Simulation summary

Calculations on a Zn atom (bonded to 3 O; to 5 O without the defect; 2.27 Å from the defect) at an O vacancy holding one H (charge +1; as H on metal; the missing O was bonded to 1 In and 2 Zn; nearest metals Zn at 1.8 Å, In at 2.2 Å, Zn at 2.3 Å, In at 2.8 Å and Ga at 3.1 Å) in amorphous InGaZnO4 (cooled at 270 K/ps) with r2SCAN (remark: such values missed their lab check; a learned potential made the glass; includes a lasting rearrangement of the glass) yield a quadrupole coupling C_Q of ⁶⁷Zn of 48.2 MHz and a field-gradient asymmetry η of 0.56.